Computed values

Q: What does TASK give for lead replacing aluminum in tetragonal YGaAl$_{2}$ in P4/mmm, tetragonal (1 in 16)?
A: The density of electronic states g(E) within roughly 0.4 eV on either side of the Fermi level is 0.300 states/eV per atom.

Task: estimate the PET-OMat-S (machine-learned potential) result for the (10-10) surface of VMoSi in P-62m (17.2 Å film).
Answer: γ$_{surf}$ 2.40 J/m²

Experimentally, bulk Ni3Si (Pm-3m) has a band gap of 0 eV (metallic, no gap).
Task: estimate the r2SCAN+rVV10 result for a (100)-oriented tetragonal Ni$_{3}$Si surface in I4/mmm, tetragonal (5.2 Å film).
Answer: computed bandgap energy 0.00 eV

Task: estimate the HSE06 result for a neutral O vacancy (next to 3 Mg and 1 Si) in Mg4SnSiO8 in C2/m (28-atom cell).
Answer: average outward movement of the atoms coordinating the defect site 0.000 Å and displacement d$_{max}$ of the most displaced host atom 0.063 Å